Meep, on r²SCAN+rVV10 gives SrReN3 in C2/c (gap: own, wavelength: 2000, pitch: 900, height: 1000) a zone efficiency of a planar lens at 2000 nm of 68 %.